Within r2SCAN meta-GGA, Lu2 S5 Sc4 Si1 (Cm, monoclinic) is found to have a ratio of the second-greatest to the greatest of the three principal plasma energies of 1, a share of sunlight that a flat surface absorbs of 46 %, a transmittance of daylight through a film 200 nm thick of 1 %, a plasmonic quality −ε1/ε2 at 555 nm of 0.00, a reflectance at 555 nm of 24 % and a contrast of the reflectance between polarisations at 555 nm of 2 points.
Within r2SCAN meta-GGA, In6Ga (Pbcm) is found to have a ratio of the second-greatest to the greatest of the three principal plasma energies of 0.96, a share of sunlight that a flat surface absorbs of 12 %, a transmittance of daylight through a film 10 nm thick of 14 %, a plasmonic quality −ε1/ε2 at 633 nm of 2.12, a reflectance at 633 nm of 88 % and a contrast of the reflectance between polarisations at 633 nm of 5 points.
Within r2SCAN+rVV10, the tantalum arsenide Ta4As3 (C2/m, monoclinic) is found to have a ratio of the second-greatest to the greatest of the three principal plasma energies of 0.70, a share of sunlight that a flat surface absorbs of 48 %, a transmittance of daylight through a film 10 nm thick of 27 %, a plasmonic quality −ε1/ε2 at 633 nm of 0.00, a reflectance at 633 nm of 49 % and a contrast of the reflectance between polarisations at 633 nm of 7 points.
the aluminum titanium nitride AlTi4N5 (I4/mmm, tetragonal) was studied in r2SCAN meta-GGA, where its ratio of the second-greatest to the greatest of the three principal plasma energies equals 1, its share of sunlight that a flat surface absorbs equals 31 %, its transmittance of daylight through a film 10 nm thick equals 68 %, its plasmonic quality −ε1/ε2 at 800 nm equals 1.94, its reflectance at 800 nm equals 86 % and its contrast of the reflectance between polarisations at 800 nm equals 16 points.
LiPdTe2 (R-3m) was studied in r2SCAN meta-GGA, where its ratio of the second-greatest to the greatest of the three principal plasma energies equals 1, its share of sunlight that a flat surface absorbs equals 41 %, its transmittance of daylight through a film 10 nm thick equals 41 %, its plasmonic quality −ε1/ε2 at 532 nm equals 0.40, its reflectance at 532 nm equals 53 % and its contrast of the reflectance between polarisations at 532 nm equals 12 points.
Within r2SCAN meta-GGA, the rhodium telluride RhTe (P4/nmm, tetragonal) is found to have a ratio of the second-greatest to the greatest of the three principal plasma energies of 1, a share of sunlight that a flat surface absorbs of 47 %, a plasmonic quality −ε1/ε2 at 1064 nm of 0.00, a reflectance at 1064 nm of 55 % and a contrast of the reflectance between polarisations at 1064 nm of 4 points.
Within r2SCAN+rVV10, the tungsten oxide WO2 (Pbcn, orthorhombic) (remark: only rough, in a semimetal) is found to have a ratio of the second-greatest to the greatest of the three principal plasma energies of 0.85.
Within r2SCAN meta-GGA, YMg3Hf12C4N12 (Fmm2) is found to have a ratio of the second-greatest to the greatest of the three principal plasma energies of 0.99, a share of sunlight that a flat surface absorbs of 52 %, a transmittance of daylight through a film 200 nm thick of 5 %, a plasmonic quality −ε1/ε2 at 555 nm of 0.00, a reflectance at 555 nm of 11 % and a contrast of the reflectance between polarisations at 555 nm of 3 points.
Within r2SCAN meta-GGA, the iron aluminum silicide Fe2Al3Si (Fd-3m, cubic) is found to have a ratio of the second-greatest to the greatest of the three principal plasma energies of 1, a share of sunlight that a flat surface absorbs of 49 %, a transmittance of daylight through a film 10 nm thick of 25 %, a plasmonic quality −ε1/ε2 at 800 nm of 0.00, a reflectance at 800 nm of 57 % and a contrast of the reflectance between polarisations at 800 nm of 0 points.
Zn2GaAl3 (P-3m1) was studied in r2SCAN meta-GGA, where its ratio of the second-greatest to the greatest of the three principal plasma energies equals 1, its share of sunlight that a flat surface absorbs equals 10 %, its transmittance of daylight through a film 10 nm thick equals 8 %, its plasmonic quality −ε1/ε2 at 633 nm equals 1.80, its reflectance at 633 nm equals 88 % and its contrast of the reflectance between polarisations at 633 nm equals 1 points.
Within r2SCAN meta-GGA, TiMoRe2 intermetallic (R3m, rhombohedral) is found to have a ratio of the second-greatest to the greatest of the three principal plasma energies of 1, a share of sunlight that a flat surface absorbs of 35 %, a transmittance of daylight through a film 10 nm thick of 16 %, a plasmonic quality −ε1/ε2 at 633 nm of 0.03, a reflectance at 633 nm of 60 % and a contrast of the reflectance between polarisations at 633 nm of 0 points.
Ca4LaIr intermetallic (I4/m, tetragonal) was studied in r2SCAN meta-GGA, where its ratio of the second-greatest to the greatest of the three principal plasma energies equals 0.85, its share of sunlight that a flat surface absorbs equals 39 %, its transmittance of daylight through a film 10 nm thick equals 45 %, its plasmonic quality −ε1/ε2 at 633 nm equals 0.52, its reflectance at 633 nm equals 62 % and its contrast of the reflectance between polarisations at 633 nm equals 22 points.
Within r2SCAN meta-GGA, Ge1 Si5 Y3 (P-62m, hexagonal) is found to have a ratio of the second-greatest to the greatest of the three principal plasma energies of 1, a share of sunlight that a flat surface absorbs of 29 %, a transmittance of daylight through a film 10 nm thick of 21 %, a plasmonic quality −ε1/ε2 at 555 nm of 0.95, a reflectance at 555 nm of 70 % and a contrast of the reflectance between polarisations at 555 nm of 28 points.
Mo1 N6 Si2 Ti2 (P63/mmc, hexagonal) was studied in r2SCAN meta-GGA, where its ratio of the second-greatest to the greatest of the three principal plasma energies equals 1, its share of sunlight that a flat surface absorbs equals 64 %, its transmittance of daylight through a film 200 nm thick equals 4 %, its plasmonic quality −ε1/ε2 at 555 nm equals 0.00, its reflectance at 555 nm equals 17 % and its contrast of the reflectance between polarisations at 555 nm equals 2 points.
Rb2AgAu2 intermetallic (Immm, orthorhombic) was studied in r2SCAN+rVV10, where its ratio of the second-greatest to the greatest of the three principal plasma energies equals 0.82, its share of sunlight that a flat surface absorbs equals 52 %, its transmittance of daylight through a film 10 nm thick equals 60 %, its plasmonic quality −ε1/ε2 at 633 nm equals 0.47, its reflectance at 633 nm equals 43 % and its contrast of the reflectance between polarisations at 633 nm equals 52 points.
Within r2SCAN meta-GGA, Se1 Si1 Zr1 (P4/nmm, tetragonal) is found to have a ratio of the second-greatest to the greatest of the three principal plasma energies of 1, a share of sunlight that a flat surface absorbs of 54 %, a transmittance of daylight through a film 10 nm thick of 31 %, a plasmonic quality −ε1/ε2 at 633 nm of 0.00, a reflectance at 633 nm of 42 % and a contrast of the reflectance between polarisations at 633 nm of 0 points.
Mg3NbN3F (R3m) was studied in r2SCAN meta-GGA, where its ratio of the second-greatest to the greatest of the three principal plasma energies equals 1, its share of sunlight that a flat surface absorbs equals 70 %, its transmittance of daylight through a film 10 nm thick equals 75 %, its plasmonic quality −ε1/ε2 at 633 nm equals 0.00, its reflectance at 633 nm equals 14 % and its contrast of the reflectance between polarisations at 633 nm equals 10 points.
Within r2SCAN meta-GGA, 2H-NbSe2 (P63/mmc) (remark: only rough, in a semimetal) is found to have a ratio of the second-greatest to the greatest of the three principal plasma energies of 1.
Within r2SCAN+rVV10, the tantalum telluride Ta3Te2 (I4/mmm, tetragonal) is found to have a ratio of the second-greatest to the greatest of the three principal plasma energies of 1, a share of sunlight that a flat surface absorbs of 49 %, a transmittance of daylight through a film 10 nm thick of 28 %, a plasmonic quality −ε1/ε2 at 633 nm of 0.00, a reflectance at 633 nm of 49 % and a contrast of the reflectance between polarisations at 633 nm of 12 points.
Ca2Y6BiSe7 (Fm-3m) was studied in r2SCAN meta-GGA, where its ratio of the second-greatest to the greatest of the three principal plasma energies equals 1, its share of sunlight that a flat surface absorbs equals 56 %, its transmittance of daylight through a film 10 nm thick equals 74 %, its plasmonic quality −ε1/ε2 at 633 nm equals 0.03, its reflectance at 633 nm equals 25 % and its contrast of the reflectance between polarisations at 633 nm equals 0 points.
Within r2SCAN meta-GGA, CaAl3 (Pm-3m) is found to have a ratio of the second-greatest to the greatest of the three principal plasma energies of 1, a share of sunlight that a flat surface absorbs of 29 %, a transmittance of daylight through a film 10 nm thick of 9 %, a plasmonic quality −ε1/ε2 at 350 nm of 1.60, a reflectance at 350 nm of 74 % and a contrast of the reflectance between polarisations at 350 nm of 0 points.
Within r2SCAN meta-GGA, CuAl5 (Cmcm) is found to have a ratio of the second-greatest to the greatest of the three principal plasma energies of 0.84, a share of sunlight that a flat surface absorbs of 13 %, a transmittance of daylight through a film 10 nm thick of 9 %, a plasmonic quality −ε1/ε2 at 633 nm of 1.75, a reflectance at 633 nm of 88 % and a contrast of the reflectance between polarisations at 633 nm of 2 points.
Within r2SCAN meta-GGA, Zr2Ti2Mo (R-3m) is found to have a ratio of the second-greatest to the greatest of the three principal plasma energies of 1, a share of sunlight that a flat surface absorbs of 39 %, a transmittance of daylight through a film 10 nm thick of 16 %, a plasmonic quality −ε1/ε2 at 633 nm of 0.00, a reflectance at 633 nm of 61 % and a contrast of the reflectance between polarisations at 633 nm of 7 points.
TiW2Re intermetallic (F-43m, cubic) was studied in r2SCAN meta-GGA, where its ratio of the second-greatest to the greatest of the three principal plasma energies equals 1, its share of sunlight that a flat surface absorbs equals 38 %, its transmittance of daylight through a film 10 nm thick equals 20 %, its plasmonic quality −ε1/ε2 at 633 nm equals 0.00, its reflectance at 633 nm equals 55 % and its contrast of the reflectance between polarisations at 633 nm equals 0 points.